| formula | symmetry | method | atomic volume [Å³ per atom] |
|---|---|---|---|
| CoZn | P4/mmm, No. 123 | vdW-DF-cx | 11.6 |